{"formula": "rubidium silver oxide (Rb4Ag3O2)", "sg": "P321", "xc": "r2SCAN+rVV10", "cell volume per atom [Å³ per atom]": 27.1}